First-principles data

When a neutral xenon interstitial in ScYCSe (No. 160) (64-atom cell, μ_i = μ_i(pure element)) is calculated with r2SCAN+SOC (remark: doubtful: it includes the strain energy of another functional's geometry), the energy of formation is 9.28 eV. We ran HSE06 hybrid DFT on a selenium atom occupying a niobium lattice site in strontium aluminum niobate (No. 225) (site fraction 1/4) (remark: doubtful) and found that its calculated maximum gap around the Fermi energy is 1.481 eV. We ran HSE12 on the (0001) surface of hexagonal close-packed tin (film thickness 10.7 Å) (remark: doubtful: it includes the strain energy of another functional's geometry) and found that its γ_surf is 0.41 J m⁻². Experimentally, Sn (I41/amd) has a mean surface energy of 0.685 J/m² (solid-vapour, at the melting point). When a sulfur atom occupying a bromine lattice site in CuLi₄NBr₂ (No. 71) (site fraction 1/10) is calculated with r2SCAN+D3(BJ), the substitutional energy is 0.37 eV. We ran rVV10 on an antimony atom occupying an aluminum lattice site in Al₂Pd (No. 225) (site fraction 1/32) (remark: doubtful) and found that its electronic density of states near the Fermi level (within about 0.4 eV) is 0.338 states/eV per atom. We ran MACE-MPA-0 (machine-learned potential) on the (101) surface of Rh₃Ir₄ (No. 139) (film thickness 8.0 Å) and found that its γ_surf is 2.77 J m⁻². When Ru₂La₂NaCs₃O₁₂ (No. 115) is calculated with r2SCAN meta-GGA, the cell volume per atom is 15.9 Å3/atom. We ran r2SCAN meta-GGA on AlCoF₆ (No. 148) and found that its unit-cell parameter a is 4.922 Å, its unit-cell edge length c is 12.89 Å, its D_calc is 3.683 g/cm³, its avg. NN distance r_NN is 1.819 Å and its shortest interatomic distance is 1.805 Å. We ran r2SCAN meta-GGA on Sn₂YCa (No. 123) and found that its electronic density of states near the Fermi level (within about 0.4 eV) is 0.544 states/eV per atom. When the (100) surface of Al₄InSb₅ (No. 82) (film thickness 19.7 Å) is calculated with HSE06 hybrid DFT, the calculated band gap E_g is 0.91 eV. We ran r2SCAN+rVV10 on the (110) surface of Al₂Co₅Ti₃ (No. 123) (film thickness 6.2 Å) (remark: doubtful) and found that its workfunction is 4.53 eV. When a neutral titanium antisite on the iodine site in TiS₂I₂ (No. 12) (periodic cell with 30 atoms) is calculated with rVV10, the total magnetic moment per cell is 5 Bohr magnetons and the largest local magnetic moment (spin contribution) is 1.071 Bohr magnetons. We ran DFT (PBEsol) on an oxygen atom occupying a phosphorus lattice site in La₈As₃P₃N (No. 166) (site fraction 1/6) and found that its substitutional energy is -1.92 eV. We ran MACE-MPA-0 (machine-learned potential) on a neutral Pb vacancy (site 2 of 3) in MgPb6S7 (P-1) (28-atom cell, from the pure elements) and found that its energy of formation is 1.49 eV. When a ruthenium atom occupying a hafnium lattice site in CdI2-type hafnium ditelluride (site fraction 1/9) is calculated with r2SCAN meta-GGA (remark: doubtful: it includes the strain energy of another functional's geometry), the substitutional energy is 3.15 eV. When LiAg3Ru2O6 (C2/m) is calculated with HSE06 hybrid DFT, the magnetization M is 0.33 μB/atom. When NiSrTeO₆ (No. 149) is calculated with PBEsol+U, the calculated smallest direct gap is 1.774 eV. When a (100) slab of Al₄CuRu (~12 Å thick, outermost Al replaced by In) is calculated with TM (remark: doubtful), the electronic density of states near the Fermi level (within about 0.2 eV) is 0.441 states/eV per atom. When a neutral platinum vacancy defect (next to 4 Au and 8 Pt) in AuNiPt₄ (No. 123) (periodic cell with 24 atoms) is calculated with r2SCAN meta-GGA, the electronic density of states near the Fermi level (within about 0.4 eV) is 0.878 states/eV per atom, the spin polarization near E_F is -20.76 %, the total magnetic moment per cell is 7.71 Bohr magnetons and the largest local magnetic moment (spin contribution) is 1.132 Bohr magnetons. We ran PBEsol+D3(BJ) on AgBC₄P₄ (No. 215) (remark: doubtful) and found that its hole eff. mass (directional harmonic avg.) is 2.395 m₀. We ran MACE-MPA-0 (machine-learned potential) on a tin atom occupying a germanium lattice site in GaY₈Ge₃Te₄ (No. 166) (site fraction 1/6) and found that its substitutional energy is 0.58 eV. When S substituting for O (site 1 of 3) in Sr2Zr3O8 (C2/m) (1 in 16) is calculated with HSE06 hybrid DFT, the unit-cell parameter a is 11.76 Å, the b-axis lattice constant is 6.621 Å, the unit-cell edge length c is 5.560 Å, the mean dopant–neighbour distance over the 3 closest atoms is 2.628 Å and the volumetric strain based on volume per atom is 3.159 %. When Al₆NiRh₃Co₂ (No. 71) is calculated with HISS, the calculated band gap E_g is 0.00 eV. We ran r2SCAN meta-GGA on the (10-10) surface of PdNi3 (R-3m) (5.2 Å film) and found that its calculated band gap E_g is 0.00 eV.